First-principles data

clean molybdenum (110) surface, reaction MoO2Cl2 → MoOCl2* + O* at a full inhibitor layer of pivalic acid (bound by tBuCOOH → C5H9O* + O* + ½ H2; 2.6 per nm²), surface cell area 1.54 nm², p = 10 Pa by transition-state theory on optB88-vdW//r²SCAN+rVV10 (remark: not checked against measurements; from a constrained structure, not a true saddle; the inhibitors move aside, over an unknown barrier; the rate leaves out the wait in a deeper state, so may be far too fast; the top may be a constrained point on the way into the layer; with estimated vibrations) → Arrhenius activation energy of the reaction from the adsorbed state (400 °C) 0.45 eV, log10 of the rate constant of the reaction from the adsorbed state in s⁻¹ (400 °C) 8.8, log10 of the reverse rate constant in s⁻¹ (400 °C) -1.9, log10 of the reaction probability per collision (400 °C) -4.8
β-trisilicon tetranitride, Hf on the Si site by DFT-HSE06 (remark: a further charge may be stable) → highest stable charge 0.00 e
atomic F adsorbed on amorphous SiO2 with 4.1 Si-CH3 per nm², coverage 0.69 per nm², reacted: on 1 Si, CH3 came loose from the slab, and in the surface 1 Si-C bond opened by r²SCAN+rVV10 (remark: not checked against measurements; one small patch, and a learned potential made the glass; other products may be lower) → reactive adsorption energy from the gas (negative if exothermic) -3.26 eV
indium gallium zinc oxide (InGaZnO$_4$) in P2/m, No. 10, oxygen–gallium divacancy (v$_{\mathrm{O}}$–v$_{\mathrm{Ga}}$), Ga and Zn ordered in rows, charge 0, spin 1/2, on the O site with 2 Ga and 2 Zn at a mean 1.99 Å, about C1 symmetry, nucleus: Ga with 5 O at 1.88 to 2.12 Å, 3.86 Å from the atom with the most spin by DFT-HSE06 (remark: the isotropic part lacks core polarization) → principal ⁶⁹Ga hyperfine value (smallest in size) -8.19 MHz, principal ⁶⁹Ga hyperfine value (middle in size) -12.3 MHz, principal ⁶⁹Ga hyperfine value (largest in size) -12.8 MHz
an isolated pair of neutral Be and Xe atoms, lowest electronic state found, spin-unrestricted by scalar-relativistic r²SCAN → net number of unpaired spins (0.125 Å apart) 2, net number of unpaired spins (0.15 Å apart) 2, net number of unpaired spins (0.2 Å apart) 2, net number of unpaired spins (0.25 Å apart) 2, net number of unpaired spins (0.3 Å apart) 2, net number of unpaired spins (0.35 Å apart) 2
aqueous-phase association [GeF(OH)$_3$(H$_2$O)] + HF ⇌ [GeF$_2$(OH)$_2$(H$_2$O)$_2$] by DLPNO-CCSD(T)/CBS//B3LYP-D4 plus ωB97M-V/SMD solvation with no outer waters (remark: not checked against measurements, and ωB97M-V/SMD's mean absolute error on binding constants is 8.1 log units) → log10 of the equilibrium constant at 25 °C -2.3
bond scission of adsorbed HCOOH that gives CHOH* and O* on ruthenium (10-11) by rev-vdW-DF2 → O-C distance in the transition state (breaking bond) 1.87 Å, magnitude of the transition state's imaginary frequency (rigid slab) 382 cm-1, net Bader charge on the adsorbate in the transition state -0.72 e, zero-point correction to the forward barrier -0.04 eV
hydroxylated m-HfO$_2$(-111) (2.3 nm⁻² terminal OH, 2.3 nm⁻² bridging OH) with 3.1 nm⁻² adsorbed HF, reaction HF(g) → HF(surface, split or whole), cell area 1.31 nm² by r²SCAN+rVV10 (remark: not checked against measurements) → mean reaction energy (from zero up to this coverage) -1.88 eV, mean reaction energy (from 1.5 per nm² up to this coverage) -1.83 eV
an O vacancy with added N near the interface of orthorhombic Hf0.5Zr0.5O2(100) on amorphous SiO2, 0.7 Å into the orthorhombic Hf0.5Zr0.5O2 from interface 1 by DFT-r2SCAN (remark: one site in one model; includes a wider rearrangement of the stack; not checked against measurements) → binding energy (positive if bound) relative to a free N atom (charge +2 before and after) 1.99 eV, binding energy (positive if bound) relative to a free N atom (charge +1 before and after) 3.99 eV
gas-phase electron-impact dissociative ionization Mo(C6H6)(CO)2 + e⁻ → C6H6⁺ + Mo(CO)2 + 2e⁻ by r²SCAN-D4//ωB97X-D3(BJ) (remark: not checked against measurements; a ground state's spin is unsure) → thermochemical threshold energy at 0 K 11.85 eV
unsupported w-GaN(11-20) film (P6_3mc, 10 cation layers), H$_2$O coverage of 3 per 29 Å² on each side by LDA on r²SCAN+rVV10 geometries (remark: not checked against measurements; some molecules are loosely bound and turn easily; sensitive to the arrangement of H) → magnitude of the difference between its faces' vacuum levels 0.13 eV
gaseous CBrI3, name: bromotriiodomethane by binary-encounter-Bethe (BEB) theory on Hartree-Fock orbitals with an ωB97M-V threshold (remark: not checked against measurements) → peak total electron-impact ionization cross section 20.8 Å², electron energy at the peak of the ionization cross section 58 eV
Si(110) with a monolayer of H (one on each outermost Si atom), etch step (*Si)(*SiH)2SiH + HF(g) + H2O(g) → (*SiH)2SiHF + *SiH + H2O(g) (HF breaking the Si-Si back bond, with H2O as the proton's relay), in-plane cell area of 1.25 nm² by HSE06-D3(BJ)//r²SCAN+rVV10 (remark: r2SCAN+rVV10 missed its lab check on barriers; a higher saddle may lie on the way; the saddle covers only part of the step) → activation barrier (from the adsorbed state) 1.82 eV, transition-state energy (relative to the separated reactants) 1.17 eV, reverse barrier (from the adsorbed products) 1.80 eV
a free-standing (001) film of 5 cation layers cut from antipolar orthorhombic (Pbca) Hf0.5Zr0.5O2, indexed on a 10.0 × 5.2 × 5.1 Å cell, Hf and Zr in alternate planes, bare by one-shot HSE06 on r²SCAN+rVV10 orbitals and geometries (remark: not checked against measurements; the k-mesh can miss a band edge) → ionisation energy (mean of both faces) 7.83 eV, electron affinity (mean of both faces) 2.72 eV, calculated band gap (counting any surface states) 5.10 eV
Sb-doped SnO$_2$ (P42/mnm, 6.25% of Sn sites substituted, 1.7×10²¹ cm⁻³), periodically repeated neutral dopants, lattice constants fixed at the undoped r2SCAN values, no SOC by HSE06 on r²SCAN geometries (remark: this method missed its lab check) → calculated change in the band gap on doping (between the host-like band edges) -0.344 eV
gas-phase electron-impact dissociative ionization e + SnH$_3$(CF$_3$) → SnH$_3$⁺ + CF$_3$ + 2e by ωB97M-V//ωB97X-D3(BJ) (remark: not checked against measurements) → thermochemical threshold energy at 0 K 10.46 eV
copper dialuminide (CuAl$_2$) in I4/mcm, No. 140, V_Cu–O complex, oxygen absorbed from gaseous O$_2$ at a site bordered by 4 Al, counting the cost of creating the vacancy by moving one Cu to its elemental phase by RPBE on rescaled r²SCAN geometries (remark: not checked against measurements) → solution energy (without zero-point energy) -2.35 eV, solution energy (with zero-point energy from r2SCAN) -2.32 eV
amorphous La$_2$Si$_2$O$_7$ network, reaction La-O + HF → La-F + H-O of one molecule with one La-O bond, one scissile bond of 2.36 Å chosen for a low-energy transition state and product, 7 O around the attacked La, 3 La around the leaving O at 109° and 110° to the scissile bond by PBE0-D3(BJ) on r²SCAN+rVV10 geometries (remark: a learned potential made the glass; the molecule falls apart with no barrier; the attacked bond doesn't fully break) → calculated gap of the cell at Γ (in the product) 6.84 eV
TiN(111) surface with 1 ML of F at the lattice positions of the next N layer, reaction F* + SiMe3(NMe2) → NMe2* + SiMe3F (SiMe3(NMe2) = (dimethylamino)trimethylsilane), supercell area of 0.93 nm² by rev-vdW-DF2//r²SCAN+rVV10 (remark: not checked against measurements) → reaction energy (from the separated reactants to the separated products) 0.79 eV
cubic scandium sesquioxide in Ia-3, No. 206, interstitial Na atom by DFT-HSE06 (remark: this charge state isn't settled) → distance from the Na atom to its nearest neighbour, O (charge -1) 2.19 Å
electron ionization of gaseous Ru(CO)$_2$(NH$_3$) with neutral loss of Ru(CO)$_2$ to leave NH$_3$⁺ and 2 free electrons by CCSD(T)//ωB97X-D3(BJ) (remark: not checked against measurements) → thermochemical threshold energy at 0 K 11.62 eV
C segregated at the fcc Cu Σ5 (210)[001] symmetric tilt GB, interstitial segregant, 1.17 atoms/nm² of boundary by PBEsol + Landauer transport (remark: the same calculation in r2SCAN missed its lab check on pure metals' clean boundaries) → specific resistance added to the clean boundary's 0.079 fΩ m², specific resistance 0.219 fΩ m², mean electron reflection probability 20.3 %, Landauer conductance per area 0.9247 ×10¹⁵ S/m²
the gas-phase dissociative ionization e⁻ + WHCl3 → WHCl2⁺ + Cl + 2 e⁻ by B2GP-PLYP-D3(BJ)//ωB97X-D3(BJ) (remark: not checked against measurements) → thermochemical threshold energy at 0 K 12.39 eV
polar orthorhombic HfO$_2$ (space group Pca2_1) with 6.25% of the cations replaced by La and 6.25% by Nb, fully relaxed, one Hf$_{28}$La$_2$Nb$_2$O$_{64}$ SQS, uniform switching through the tetragonal P4_2/nmc structure by DFT-r2SCAN (remark: not checked against measurements; the tetragonal structure is distorted) → switching barrier 51.8 meV per formula unit, energy of the reversed state relative to the start, with the dopants left in place -5.5 meV per formula unit, spontaneous polarization (half the charge switched along c) 49.9 μC/cm²
GeSi3 in P-4m2, Ir on Si's site, an ordered alloy, on the 1c site with 4 Si neighbours at a mean 2.36 Å by r²SCAN with HSE06 band edges (remark: unreliable, as a larger cell changes the relaxation energy greatly; this method missed its lab check on levels) → relaxation energy (hole capture at charge 0) 0.20 eV, mean phonon energy (hole capture at charge 0) 31 meV
surface-bound COH on silicon-terminated NiSi$_2$(111) by rev-vdW-DF2 → shortest bond from adsorbate C to surface Si 1.93 Å, shortest bond from adsorbate C to surface Ni 2.18 Å, C-O bond length within the adsorbate 1.37 Å, O-H bond length within the adsorbate 0.98 Å
iridium (Ir) in Fm-3m, No. 225, unsupported 0.68-nm-thick nanosheet with (110) faces, made, thickness 5 ML, temperature 300 K, current direction [001] by DFT-r2SCAN (remark: not checked against measurements; magnetic here, unlike the bulk, perhaps spuriously; functionals differ widely on its moments) → ballistic conductance per width (Fermi level shifted by -0.2 eV) 12.0 G₀/nm, ballistic conductance per width (Fermi level shifted by -0.1 eV) 11.7 G₀/nm, ballistic conductance per width (Fermi level shifted by +0.1 eV) 12.4 G₀/nm, ballistic conductance per width (Fermi level shifted by +0.2 eV) 13.6 G₀/nm
amorphous Al$_2$O$_3$ film surface with an areal OH density of 7.2/nm², reaction triazole → C2H2N3* + H* (by N-H scission; triazole = 1,2,4-triazole), supercell area of 1.11 nm² by rev-vdW-DF2//r²SCAN+rVV10 (remark: not checked against measurements; one patch of a glass that a learned potential made; other bonds change too; the slab has a lower form) → reaction energy (from the separated reactants to the adsorbed products) -0.94 eV
amorphous oxide of Ga and Zn in the atomic ratio 1:1, O atom (bonded to 1 Ga and 3 Zn; 2.75 Å from the defect) at interstitial H (charge -1; as a hydroxyl; nearest metals Ga at 2.2 Å, Ga at 2.4 Å, Zn at 2.4 Å, Zn at 2.6 Å and Zn at 2.7 Å) by DFT-r2SCAN (remark: not checked against measurements; a learned potential made the glass; metals trap two of the electrons, and in HSE06 such forms are almost never as stable as charge +1; includes a lasting rearrangement of the glass; without the cell's charged background, about 0.2 eV higher per unit of positive charge; with the core hole its sign may differ) → initial-state O 1s binding-energy shift (relative to its element's mean in the defect-free film) 0.09 eV, initial-state O 1s binding-energy shift (relative to the same atom without the defect) -0.37 eV
Si$_{27}$C$_{18}$O$_{45}$H$_{54}$ supercell representing low-k OSG (SiCOH) with 2 terminal methyls per 3 Si, one Kr atom, at the limiting aperture of a single model cell, centered 1.93 Å from the closest atom of the undeformed glass, with a nearest contact of 2.76 Å from diffusant Kr to network H by r²SCAN+rVV10 (remark: the glass is a bond-switching model) → length of the hop over the barrier 1.6 Å, largest net move of an atom of the glass in the hop over the barrier 1.7 Å, barrier of that single hop from its shallower side (at coarser settings) 0.02 eV, barrier of that single hop from its deeper side (at coarser settings) 0.14 eV
cobalt metal (Co) in P6$_3$/mmc, No. 194, brittle cleavage along a (0001) sheet of P solutes occupying Co lattice sites, P coverage 4.78 atoms nm⁻² or 1 per 4 primitive 1×1 cells, no net cell charge, cleavage through a 1.98 Å interlayer gap by DFT-PBEsol (remark: this method missed its lab check) → change in the relaxed work of separation per P atom (its segregation energy from the crystal to the new surface, negative if it embrittles) -0.95 eV, relative change in the relaxed work of separation (from the pure crystal's) -14.3 %
CO/RuAl(100) adlayer system with Al termination, A = 1.07 nm² by RPBE//rev-vdW-DF2 (remark: not checked against measurements; lies above a mixture of thinner and denser layers in rev-vdW-DF2) → mean adsorption energy per adsorbate (negative if bound) (1.9 per nm²) -0.34 eV